1. Fe2TiSi in Fm-3m, (110) surface, no spin: DFT (r2SCAN) surface energy 3.03 J/m2
2. AlYS3(010) slab in Ama2: r2SCAN+rVV10 surface energy 0.09 J/m2
3. GaCuSeS(20-1) slab in Cc: DFT (r2SCAN) surface energy 0.48 J/m2
4. BiBaNa(10-10) slab in P-62m: DFT (r2SCAN) surface energy 0.56 J/m2
5. Ga4GeSb2Se(102) slab in I-4: DFT (r2SCAN) surface energy 0.59 J/m2
6. TiGeSi(13-1) slab in C2/c: DFT (r2SCAN) surface energy 1.57 J/m2
7. ordered AlSn0.5Ge0.5S3(011) slab in Fdd2: r2SCAN+rVV10 surface energy 0.36 J/m2
8. ordered CdTe0.2S0.8(101) slab in I-4m2: r2SCAN+rVV10 (remark: may be polar) surface energy 0.57 J/m2
9. InCoMn2(112) slab in Imm2: DFT (r2SCAN) surface energy 1.39 J/m2
10. MgAg2GeS4(101) slab in P-42m: DFT (r2SCAN) surface energy 0.45 J/m2
11. Pb3CdZr5(11-22) slab in P6_3/mcm: DFT (r2SCAN) surface energy 1.33 J/m2
12. Hf3SiO8(100) slab in P-43m: DFT (r2SCAN) surface energy 1.65 J/m2
13. ScTl2NaF6(100) slab in Fm-3m: DFT (r2SCAN) surface energy 0.35 J/m2
14. BaLi2Te2(103) slab in I4/mmm: DFT (r2SCAN) surface energy 0.31 J/m2
15. SiTeS in C2/m, (20-1) surface: DFT (r2SCAN) (remark: perhaps lowered by a distortion) surface energy 0.04 J/m2
16. BiRaO2I(010) slab in Cmcm: r2SCAN+rVV10 surface energy 0.38 J/m2